Calculated properties

[r2SCAN+rVV10] MnZrSe3 in P-31c: density = 5.42 g/cm³, energy above competing phases = 33 meV/atom, cohesive energy = 4.79 eV/atom